Calculated properties

PBEsol predicts that Rb2Ba2BiSb in P-4m2 (remark: without LO-TO splitting) has a highest-frequency Γ mode without LO–TO splitting of 108 cm-1.
HSE06 gives MgHgZn2S4 in R3m ((0001) biaxial strain, ε = +1.2%) (remark: without LO-TO splitting) a highest-frequency Γ mode without LO–TO splitting of 374 cm-1.
r2SCAN predicts that Ga2SSe2 in Cc (remark: without LO-TO splitting) has a highest-frequency Γ mode without LO–TO splitting of 391 cm-1.
r2SCAN predicts that PdInSn in F-43m (remark: without LO-TO splitting) has a highest-frequency Γ mode without LO–TO splitting of 146 cm-1.
r2SCAN+D3(BJ) predicts that ThOHCl in R-3m (remark: without LO-TO splitting) has a highest-frequency Γ mode without LO–TO splitting of 1328 cm-1.
PBEsol predicts that MgCd3S4 in P3m1 (remark: without LO-TO splitting) has a highest-frequency Γ mode without LO–TO splitting of 356 cm-1.
PBEsol predicts that Hg3ZnSTe3 in R3m (+2.4% biaxial strain in the (11-20) plane) (remark: without LO-TO splitting) has a highest-frequency Γ mode without LO–TO splitting of 253 cm-1.
r2SCAN gives Ag2SbGaO4 in P-3m1 (remark: without LO-TO splitting) a highest-frequency Γ mode without LO–TO splitting of 644 cm-1.
PBEsol gives In4GaPSb4 in R3m (remark: without LO-TO splitting) a highest-frequency Γ mode without LO–TO splitting of 293 cm-1.
PBEsol gives CdHgSTe in Pmm2 (remark: without LO-TO splitting) a highest-frequency Γ mode without LO–TO splitting of 239 cm-1.
PBEsol gives TaPd in P4/nmm (remark: without LO-TO splitting) a highest-frequency Γ mode without LO–TO splitting of 196 cm-1.
PBEsol predicts that ScZrN in P-6m2 (+1.5% biaxial strain in the (11-20) plane) (remark: without LO-TO splitting) has a highest-frequency Γ mode without LO–TO splitting of 546 cm-1.